Simulation summary

According to DFT (PBEsol), Hf3NbO8 in #10 has a formation energy from the elements of -3.36 eV per atom.
At the HSE06@PBE level, Zr2BaSrO6 in #123 shows a calculated minimum direct band gap of 5.443 eV.